Q: What does rev-vdW-DF2 give for CH3C(C)NCCH2 adsorbed on Al/Cu-terminated η2-CuAl(001) (axes b < c < a) (remark: this method missed its lab check)?
A: The reaction energy to form it from the gases CH₄, NH₃ and H₂ is 5.86 eV.

Q: What does rev-vdW-DF2 give for the dissociation of adsorbed Al(CH₃)₂ClF into adsorbed Al(CH₃)₂Cl and F on the Al/Ru-terminated RuAl(110) surface (remark: this method puts whole depositions too far uphill; an adsorbate has partly split)?
A: The ΔEr (each adsorbed species calculated separately) is 0.22 eV.

Task: estimate the r²SCAN on HSE06 geometries result for La on Hf's site next to interstitial Cu in monoclinic HfO2 (space group P21/c) (charge -1, spin 1/2, about C1 symmetry, nucleus: Hf with 7 O at 2.08 to 2.25 Å and 1 Cu at 2.59 Å, 2.59 Å from the atom with the most spin) (remark: hardly checked against measurements for such a metal; this charge is never the stable one; the orbital term is left out, and may be large; the isotropic part lacks core polarization).
Answer: A_iso(¹⁷⁷Hf) 15.9 MHz and ¹⁷⁷Hf anisotropic hyperfine parameter b (A∥ = a + 2b) 5.89 MHz

Task: estimate the HSE06 on r²SCAN geometries result for an O atom (bonded to 1 In and 2 Ga at 1.83 to 2.09 Å) in amorphous indium gallium oxide with an atomic In:Ga ratio of 1:1 (defect-free, quenched sample 8) (remark: such values missed their lab check; a learned potential made the glass).
Answer: ¹⁷O quadrupolar coupling constant C_Q 5.98 MHz